At the r²SCAN level, ZrIr3Si2 (space group C2/m) shows a states at the Fermi level per eV per atom of its element (Zr 4d) of 0.66, a states at the Fermi level per eV per atom of its element (Ir 5d) of 0.45 and a states at the Fermi level per eV per atom of its element (Si 3p) of 0.20.
At the r²SCAN level, the La-Mg-Pd-Ga compound LaMgPdGa2 (space group #44) shows a states at the Fermi level per eV per atom of its element (La 5d) of 0.78, a states at the Fermi level per eV per atom of its element (La 4f) of 0.084, a states at the Fermi level per eV per atom of its element (Pd 4d) of 0.18, a states at the Fermi level per eV per atom of its element (Ga 4s) of 0.038 and a states at the Fermi level per eV per atom of its element (Ga 4p) of 0.39.